Crystal & Space group & Theory & Remark & Magnetization M [Bohr magnetons per atom] \\
\hline
Hf3FeRh2 & P4/mmm & MS-B86bl & doubtful & 0.19 \\